Computed values

At the HISS level, Al₂Si₂S₃O₃ [P1] shows a bulk modulus K of 113 GPa.

According to GGA-PBEsol, SrAgIn [C2/m] has a bulk modulus K of 46 GPa.

At the HSE06+D3(BJ) level, BrF₃ (bromine trifluoride) [Cmc2₁] shows a calculated band gap of 4.29 eV.

At the ADP (force field) level, hexagonal close-packed nickel (strained +3% in shear between [11̄00] and [112̄0]) shows a softest optical mode frequency at q = 0 (negative if unstable) of 136.2 cm^-1.